Calculated properties

compound, space group, system, theory, result
tetragonal MgLa₂Sn₉, #123, "Sn-site Pb (site 3 of 4), sublattice concentration 1/18", HSE12s, N(E) within ~0.4 eV of EF 0.431 states/eV per atom
orthorhombic Na₃B₂₀, #65, -, r2SCAN+D3(BJ)-ATM, N(E) within ~0.4 eV of EF 0.085 states/eV per atom
WV2O6, P42/mnm, "Se substituting for V, 1 in 8", HSE06, N(E) within ~0.4 eV of EF 0.054 states/eV per atom; DOS spin polarization near EF 61.56 %; M_tot per cell 15 μ_B; largest local spin magnetic moment μ_spin 1.682 μ_B
YZrSe3, P-1, -, PBEsol, N(E) within ~0.4 eV of EF 0.450 states/eV per atom
MgCr6P4, P-6m2, "neutral Mg-on-Cr antisite (11-fold site), 33-atom cell", HISS, N(E) within ~0.4 eV of EF 0.217 states/eV per atom; DOS spin polarization near EF -77.36 %; M_tot per cell 34 μ_B; largest local spin magnetic moment μ_spin 2.446 μ_B
tetragonal ordered RhGa₀.₂₅Al₀.₇₅, #123, -, r2SCAN, N(E) within ~0.4 eV of EF 0.341 states/eV per atom
Cr2Al3, P4132, -, rev-vdW-DF2, N(E) within ~0.4 eV of EF 0.794 states/eV per atom
tetragonal SrPdGe₃, #107, "neutral Xe interstitial, calculated in a cell of 25 atoms", HSE03, N(E) within ~0.4 eV of EF 0.266 states/eV per atom
trigonal TaWMo₂C₄, #156, "neutral Mo vacancy (site 2 of 2), calculated in a cell of 32 atoms", PBEsol, N(E) within ~0.4 eV of EF 0.339 states/eV per atom
hexagonal Ti₆SnGePt, #174, -, MGGAC, N(E) within ~0.4 eV of EF 0.896 states/eV per atom
TiNb3C2P2, P3m1, "S substituting for P (next to 3 Nb and 3 Ti), 1 in 8", HSE06, N(E) within ~0.4 eV of EF 0.246 states/eV per atom
hexagonal Pt₂B, #194, "Pt-site Be, sublattice concentration 1/16", PBEsol, N(E) within ~0.4 eV of EF 0.432 states/eV per atom